Calculated properties

formula, system, functional, remark, "dopant segregation energy referenced to the mid-film site, negative when segregation is favored [eV per Ta]"
unsupported 6-cation-layer HfO₂ (001) slab cleaved from the monoclinic P21/c phase, "2×1 cell, bare, doped with 1 Ta for Hf and 1 N for O per 53 Å² cell, dopants in the second cation layer", r²SCAN on r²SCAN+rVV10 geometries, the same calculation in r2SCAN+rVV10 missed its lab check, -0.121
a free-standing (001) film of 6 cation layers cut from polar orthorhombic (Pca21) ZrO2, "polar axis c, 1×2 cell, with 2 × (OH⁻ added on the positive face and H⁺ added on the negative face), doped with 1 Ta for Zr and 1 N for O per 53 Å² cell, dopants in the outermost cation layer at the polarization's positive face", one-shot HSE06 on r²SCAN+rVV10 orbitals and geometries, the same calculation in r2SCAN+rVV10 missed its lab check; includes a lasting rearrangement of the host, -1.128